Calculated properties

## MgCd2ZnS4 (Cm), (010) surface, 8.0 Å film
PBEsol+D3 results
remark: doubtful: it includes the strain energy of another functional's geometry
surface energy: 0.65 J/m²

## GaPSe4 (100) (I-4), thickness t = 9.0 Å
revPBE results
remark: doubtful: it includes the strain energy of another functional's geometry
surface energy: 0.26 J/m²

## Li2TaNbN4 (C2/m)
WC results
remark: doubtful: it includes the strain energy of another functional's geometry
formation energy: -1.32 eV per atom

## KMg3ZnAsO3 (Amm2)
PBE results
formation energy: -1.53 eV per atom

## ordered Ge0.2Si0.8 (100) (C2/m), 5.6 Å thick hydrogen-passivated film
PBE results
ionization energy: 5.13 eV

## CoPd (R-3m), (11-20) surface, 5.4 Å film
PET-OMat-S (machine-learned potential) results
surface energy: 1.70 J/m²

## Ta2NbN3 (10-10) (P-62m), thickness t = 13.5 Å
PBE results
remark: doubtful: it includes the strain energy of another functional's geometry
surface energy: 3.25 J/m²

## scrutinyite (plumbic oxide), (100) face, thickness t = 10.1 Å
PBE results
ionization energy: 7.78 eV

## BiInI2Br4 (P1), ultrathin sheet, 3 monolayers
LDA results
theoretical band gap: 1.85 eV

## indium(II) sulfide (P6_3/mmc), ultrathin sheet, 2 monolayers
HSE06@PBE results
ionization energy: 6.59 eV

## Li2VAlO4 (Pmmn), (100) surface, 10.1 Å film
HSE06+D3(BJ) results
magnetic moment: 0.25 μB per atom

## Mg5ZnO6 (C2/m), fluorine at the oxygen position (next to 5 Mg and 1 Zn), substitution level 1/12
PBE results
substitution energy: 1.74 eV

## RuCo (11-20) (R-3m), thickness t = 7.7 Å
PBEsol results
remark: not the ground state; doubtful
magnetic moment: 0.68 μB per atom

## ordered Mg0.25Cd0.25Zn0.5S (Amm2), bismuth at the magnesium position, substitution level 1/4
HSE06 results
theoretical widest gap near the Fermi level: 1.437 eV
theoretical gap between filled and empty levels: 0.862 eV
net spin moment of the cell: 0.999 μB
largest spin moment on one atom: 0.331 μB

## Sc4AlN5 (C2/m), (100) surface, 4.5 Å film
r2SCAN results
remark: doubtful: it includes the strain energy of another functional's geometry
surface energy: 3.85 J/m²

## LaYRu6Si4 (P6/mmm)
PET-MAD-S 1.6 (machine-learned potential) results
formation energy: -0.68 eV per atom

## ordered Ga0.5Al0.5Sb (11-20) (P3m1), thickness t = 8.8 Å
r2SCAN results
ionization energy: 5.14 eV

## ordered Ga0.75Al0.25As (11-20) (P3m1), thickness t = 10.0 Å
PBEsol results
surface energy: 0.64 J/m²

## NbWMoS6 (Cm)
LDA results
density of states within about 0.2 eV of the Fermi level: 0.341 states/eV per atom

## MgMnGe (P4/nmm), (100) surface, 5.8 Å film
PBE results
work function: 4.08 eV

## LiBr (I4/mmm), Se substituting for Br, under +2% of biaxial strain in the (001) plane, 1 in 16
HSE06@PBE results
theoretical widest gap near the Fermi level: 3.759 eV
theoretical gap between filled and empty levels: 1.274 eV
net spin moment of the cell: 1 μB
largest spin moment on one atom: 0.315 μB
measured: undoped LiBr (NaCl structure, Fm-3m): band gap = 7.95 eV

## L12 ThRh3, neutral thorium interstitial, thorium-rich, 32 atoms/cell
PET-OMat-S (machine-learned potential) results
formation energy: 0.07 eV

## 1T-platinum(IV) selenide (P-3m1), ultrathin sheet, number of layers: 1
LDA+SOC results
ionization energy: 5.69 eV

## CuAu-ordered GaP0.5As0.5 (P-4m2), neutral missing arsenic atom, pure-element reservoirs, 32-atom supercell
rSCAN results
remark: doubtful: it includes the strain energy of another functional's geometry
formation energy: 3.56 eV

## LaAu (Cmcm), Y substituting for La, 1 in 12
vdW-DF-C09 results
remark: doubtful: it includes the strain energy of another functional's geometry
substitution energy: -0.18 eV

## α-quartz silicon(IV) oxide (0001) (P3_221), thickness t = 5.5 Å
HSE06@PBE results
ionization energy: 9.64 eV
measured: SiO2 (amorphous): ionisation energy = 9.4 eV

## rock-salt lithium chloride, neutral missing chlorine atom, supercell of 32 atoms
PBE results
net spin moment of the cell: 1 μB
largest spin moment on one atom: 0.018 μB

## ScYN2 (P4/mmm), neutral scandium interstitial, supercell of 32 atoms
PBEsol results
largest shift of a host atom: 0.559 Å

## MnP-type PtGe (Pnma), (100) surface, 8.7 Å film
LDA results
density of states within about 0.2 eV of the Fermi level: 0.442 states/eV per atom

## zinc-blende indium monophosphide (110), thickness t = 8.4 Å
PBE results
electron affinity: 4.02 eV
measured: electron affinity = 4.38 eV (single crystal, (110) face, photoelectric threshold minus gap)

## VSn3O8 (Immm)
SevenNet-0 (machine-learned potential) results
bulk modulus: 172 GPa

## Ga5As4Bi (Cm), selenium at the arsenic position (site 2 of 2), substitution level 1/12
PBE results
theoretical gap between filled and empty levels: 0.000 eV